* cubic Co2P (space group Fm-3m, no. 225): r²SCAN+rVV10 density 7.48 g/cm³, energy above competing phases -85 meV/atom, cohesive energy 4.97 eV/atom, states at Fermi level 0.44 per eV per atom [experiment: Co2P (Pnma): density = 7.4 g/cm³ (pycnometry)]
* half-Heusler ZrPtSn: r2SCAN density 10.37 g/cm³, energy above competing phases -267 meV/atom, cohesive energy 6.03 eV/atom
* monoclinic YNi3CuAl (space group P2/m, no. 10): r2SCAN density 6.96 g/cm³, energy above competing phases 8 meV/atom, cohesive energy 4.71 eV/atom, states at Fermi level 0.60 per eV per atom
* tetragonal Mg2NiRh5B2 (space group P4/mbm, no. 127): r2SCAN density 8.58 g/cm³, energy above competing phases -32 meV/atom, cohesive energy 5.26 eV/atom, states at Fermi level 0.38 per eV per atom
* hexagonal Rh2BiTe (space group P-6m2, no. 187): r2SCAN density 11.00 g/cm³, energy above competing phases 49 meV/atom, cohesive energy 4.12 eV/atom, states at Fermi level 0.60 per eV per atom
* cubic IrTaTe (space group F-43m, no. 216): r2SCAN density 13.30 g/cm³, energy above competing phases 728 meV/atom, cohesive energy 5.63 eV/atom, states at Fermi level 1.12 per eV per atom
* PdS2O7 (space group P21/c): r2SCAN density 3.55 g/cm³, energy above competing phases -15 meV/atom, cohesive energy 4.09 eV/atom
* RbPrTe4 (space group P4/nbm): PBE density 5.35 g/cm³, energy above competing phases -1 meV/atom
* Mo3P4 (space group P-6m2): r2SCAN density 6.43 g/cm³, energy above competing phases 12 meV/atom, cohesive energy 4.98 eV/atom, states at Fermi level 0.27 per eV per atom
* hexagonal RbLuMg3Se5 (space group P63mc, no. 186): r2SCAN density 4.36 g/cm³, energy above competing phases 24 meV/atom, cohesive energy 3.93 eV/atom
* orthorhombic LiTi2Ni3Sb3 (space group Imm2, no. 44), ISPIN = 1: PBE density 6.84 g/cm³, cohesive energy 4.45 eV/atom
* monoclinic CaBi2IBr3 (space group P21/m, no. 11): r²SCAN+rVV10 density 5.36 g/cm³, energy above competing phases 31 meV/atom, cohesive energy 3.09 eV/atom
* orthorhombic ZrCuAl (space group Imma, no. 74): PBEsol density 6.34 g/cm³, states at Fermi level 0.93 per eV per atom
* hexagonal Fe3B (space group P6322, no. 182): r2SCAN density 6.81 g/cm³, cohesive energy 4.95 eV/atom, states at Fermi level 0.662 per eV per atom [experiment: Fe3B (phase not stated): density = 7.383 g/cm³ (X-ray)]
* hexagonal Rb6SrS4 (space group P63mc, no. 186): r2SCAN density 2.97 g/cm³, cohesive energy 3.06 eV/atom
* monoclinic Si5O7Cl6 (space group C2, no. 5), ISPIN = 1: r2SCAN density 1.90 g/cm³, cohesive energy 5.18 eV/atom